{"formula": "InAs", "case": "silicon interstitial (Si_i), q = +2", "xc": "DFT-HSE06", "on-site IFC of Si (isotropic) [eV/Å²]": 5.3}
{"formula": "4H-SiC", "case": "4H polytype, silicon h site", "xc": "DFT-HSE06", "on-site force constant of Si along the softest direction [eV/Å²]": 26.4, "middle eigenvalue of the on-site force-constant matrix of Si [eV/Å²]": 27.1, "on-site IFC of Si (stiffest axis) [eV/Å²]": 27.1}
{"formula": "Ge", "case": "silicon interstitial (Si_i), q = +2", "xc": "DFT-r2SCAN", "on-site IFC of Si (isotropic) [eV/Å²]": 4.1}
{"formula": "GaP", "case": "silicon interstitial (Si_i), q = +2", "xc": "DFT-PBEsol", "remark": "from a small supercell, whose images affect the defect strongly", "on-site IFC of Si (isotropic) [eV/Å²]": 8.5}
{"formula": "AlN", "case": "silicon interstitial (Si_i), q = +4", "xc": "DFT-HSE06", "remark": "rough, as an atom is too loosely held to be harmonic", "on-site force constant of Si along the softest direction [eV/Å²]": 18.8, "middle eigenvalue of the on-site force-constant matrix of Si [eV/Å²]": 26.1, "on-site IFC of Si (stiffest axis) [eV/Å²]": 53.3}
{"formula": "zinc-blende BP", "sg": "F-43m", "case": "interstitial Si, charge +2", "xc": "DFT-r2SCAN", "on-site IFC of Si (isotropic) [eV/Å²]": 16.0}
{"formula": "GaInZnO4", "sg": "R3m, rhombohedral", "case": "silicon-for-gallium substitution (Si_Ga), ordered cell, defect charge +1", "xc": "DFT-r2SCAN", "on-site force constant of Si along the softest direction [eV/Å²]": 18.5, "middle eigenvalue of the on-site force-constant matrix of Si [eV/Å²]": 35.4, "on-site IFC of Si (stiffest axis) [eV/Å²]": 35.4}
{"formula": "zinc-blende AlP", "sg": "F-43m", "case": "Si on P's site, charge -1", "xc": "DFT-PBEsol", "on-site IFC of Si (isotropic) [eV/Å²]": 12.6}
{"formula": "AlAs", "case": "silicon interstitial (Si_i), q = +2", "xc": "DFT-r2SCAN", "on-site IFC of Si (isotropic) [eV/Å²]": 4.7}
{"formula": "alpha-Al2O3", "sg": "R-3c, rhombohedral", "case": "silicon-for-oxygen substitution (Si_O), charge state +4, Si relaxed off-center, resembling an interstitial–vacancy pair", "xc": "DFT-r2SCAN", "on-site force constant of Si along the softest direction [eV/Å²]": 7.1, "middle eigenvalue of the on-site force-constant matrix of Si [eV/Å²]": 31.8, "on-site IFC of Si (stiffest axis) [eV/Å²]": 38.0}